A Ga atom (bonded to 4 O at 1.83 to 1.89 Å) (the 2nd highest in coupling of 3 such) in amorphous InGaZnO_x (In/Ga/Zn molar ratio 2/1/1) (quenched, defect-free, sample ID 6) was studied in LAK on r2SCAN geometries (remark: such values missed their lab check; a learned potential made the glass), where its C_Q(⁷¹Ga) equals 15.8 MHz.

A Ga atom (bonded to 4 O at 1.79 to 1.86 Å) in InGaZnO4 (amorphous, low density, 5.24 g/cm³) (quenched, defect-free, sample ID 3) was studied in r2SCAN with semicore states (remark: such values missed their lab check; a learned potential made the glass), where its C_Q(⁷¹Ga) equals -17.5 MHz.

Within LAK on r2SCAN geometries, a Ga atom (bonded to 4 O; 3.50 Å from the defect) at interstitial H (charge +1; as a hydroxyl; nearest metals Ga at 2.4 Å, Ga at 2.4 Å, Ga at 2.7 Å, Ga at 2.7 Å and Ga at 2.7 Å) in amorphous-phase Ga2O3 (remark: such values missed their lab check; a learned potential made the glass) is found to have a C_Q(⁷¹Ga) of -20.2 MHz.

A Ga atom (bonded to 5 O at 1.84 to 2.25 Å) in amorphous In-Ga oxide (In:Ga = 1:5) (defect-free, quenched sample 2) was studied in DFT-r2SCAN (remark: such values missed their lab check; a learned potential made the glass), where its C_Q(⁷¹Ga) equals -19.1 MHz and its η_Q equals 0.69.

Within r2SCAN with semicore states, a Ga atom (bonded to 4 O at 1.81 to 1.85 Å) in indium gallium oxide (amorphous, 1 In per 1 Ga) (quenched, defect-free, sample ID 4) (remark: such values missed their lab check; a learned potential made the glass) is found to have a C_Q(⁷¹Ga) of 13.7 MHz.

A Ga atom (bonded to 4 O; 2.52 Å from the defect) at an O vacancy (charge +2; the missing O was bonded to 1 In and 2 Ga; nearest metals In at 2.1 Å, Ga at 2.3 Å, Ga at 2.5 Å, Ga at 2.6 Å and Ga at 3.5 Å) in amorphous InGaZnO_x (In/Ga/Zn molar ratio 2/3/1) was studied in LAK on r2SCAN geometries (remark: such values missed their lab check; a learned potential made the glass), where its C_Q(⁷¹Ga) equals 26.2 MHz.

Within DFT-r2SCAN, a Ga atom (bonded to 4 O; 3.26 Å from the defect) at an O vacancy (charge 0; the missing O was bonded to 2 In and 1 Ga; nearest metals Ga at 1.6 Å, In at 1.8 Å, In at 1.9 Å, In at 3.1 Å and Ga at 3.3 Å) in amorphous In-Ga-Zn oxide (In:Ga:Zn = 4:2:3) (remark: such values missed their lab check; a learned potential made the glass) is found to have a C_Q(⁷¹Ga) of -15.4 MHz and a η_Q of 0.89.

A Ga atom (neighbours O at 1.84, 1.86, 1.89 and 1.97 Å; nearest metal Zn at 3.02 Å; 2.04 Å from the defect) at an O vacancy (charge +2; the missing O was bonded to 2 Ga and 1 Zn; nearest metals Ga at 1.9 Å, Ga at 2.0 Å, Zn at 2.2 Å, Zn at 3.1 Å and Ga at 3.2 Å) in amorphous Ga-Zn oxide (Ga:Zn = 1:1) was studied in HSE06 on r2SCAN geometries (remark: such values missed their lab check; a learned potential made the glass), where its C_Q(⁷¹Ga) equals 34.1 MHz and its η_Q equals 0.30.

A Ga atom (neighbours O at 1.89, 1.95, 2.04 and 2.04 Å; H at 1.58 Å; nearest metal Ga at 2.89 Å; 1.58 Å from the defect) at interstitial H (charge -1; as H on metal; nearest metals Ga at 1.6 Å, In at 2.7 Å, Zn at 2.8 Å, In at 3.1 Å and Ga at 3.5 Å) in amorphous InGaZnO_x (In/Ga/Zn molar ratio 2/2/1) was studied in HSE06 on r2SCAN geometries (remark: such values missed their lab check; a learned potential made the glass; usually not the lowest form at this charge; includes a lasting rearrangement of the glass), where its C_Q(⁷¹Ga) equals -29.9 MHz and its η_Q equals 0.14.

A Ga atom (bonded to 4 O; 3.52 Å from the defect) at an O vacancy (charge +2; the missing O was bonded to 2 In and 1 Zn; nearest metals In at 2.2 Å, In at 2.5 Å, Zn at 2.7 Å, Ga at 3.4 Å and Ga at 3.5 Å) in amorphous InGaZnO_x (In/Ga/Zn molar ratio 1/3/2) was studied in DFT-r2SCAN (remark: such values missed their lab check; a learned potential made the glass; includes a lasting rearrangement of the glass), where its C_Q(⁷¹Ga) equals 38.1 MHz and its η_Q equals 0.24.

A Ga atom (bonded to 4 O; 2.46 Å from the defect) at an O vacancy (charge +2; the missing O was bonded to 2 In and 1 Ga; nearest metals In at 2.2 Å, Ga at 2.5 Å, In at 2.5 Å, Zn at 3.4 Å and In at 3.9 Å) in amorphous InGaZnO_x (In/Ga/Zn molar ratio 1/1/2) was studied in LAK on r2SCAN geometries (remark: such values missed their lab check; a learned potential made the glass; includes a lasting rearrangement of the glass), where its C_Q(⁷¹Ga) equals -21.6 MHz.

A Ga atom (with a share of the trapped electrons; neighbours O at 1.85, 1.86 and 1.90 Å; nearest metal Ga at 2.34 Å; 5.69 Å from the defect) at interstitial H (charge -1; as a hydroxyl; nearest metals Ga at 2.5 Å, In at 2.7 Å, In at 3.0 Å, In at 3.0 Å and In at 3.3 Å) in amorphous InGaZnO_x (In/Ga/Zn molar ratio 3/1/1) was studied in LAK on r2SCAN geometries (remark: such values missed their lab check; a learned potential made the glass; it may ionize in a larger cell; metals trap two of the electrons, and in HSE06 such forms are almost never as stable as charge +1; includes a lasting rearrangement of the glass; the sign means little, as η is near 1), where its C_Q(⁷¹Ga) equals -11.0 MHz and its η_Q equals 0.94.